* 3C-SiC, vacancy–oxygen complex (VSi–OC), 3C polytype, charge +1, spin 3/2, about C3v symmetry, nucleus: Si with 4 C at 1.84 to 1.89 Å, 1.84 Å from the atom with the most spin, mean of 6 alike: HSE06 (remark: a state with opposed spins is lower; not HSE06's ground state; the isotropic part lacks core polarization) ²⁹Si isotropic hf coupling (A_xx + A_yy + A_zz)/3 11.0 MHz, axial component b of the ²⁹Si hyperfine tensor (A∥ = a + 2b) 0.21 MHz
* β-Ga₂O₃ (C2/m), substitutional copper on the gallium site (CuGa), charge 0, spin 1, on the Ga site with 6 O at a mean 2.00 Å, about Cs symmetry, nucleus: O with 2 Ga at 1.84 to 1.94 Å and 1 Cu at 1.97 Å, 1.97 Å from the atom with the most spin, mean of 2 alike: PBEsol on HSE06 geometries ¹⁷O A_iso -25.8 MHz, anisotropic ¹⁷O hyperfine coupling constant b (A∥ = a + 2b) -14.8 MHz, nuclear quadrupole coupling constant of ¹⁷O 6.05 MHz, Voronoi spin population of the atom 0.182 electrons